DFT results

When an isolated slab with 5 metal-atom layers built from bulk antipolar Pbca Hf0.5Zr0.5O2 in the (211) orientation (clean film at a biaxial strain of -3%, Hf planes alternating with Zr planes, indexed to a 10.0 × 5.2 × 5.1 Å bulk cell) is calculated with r2SCAN+rVV10 (remark: not checked against measurements), the polar displacement of the cations relative to the anions in the film's middle (in-plane magnitude) is 0.027 Å and the polar displacement of the cations relative to the anions in the film's middle (out-of-plane magnitude) is 0.009 Å.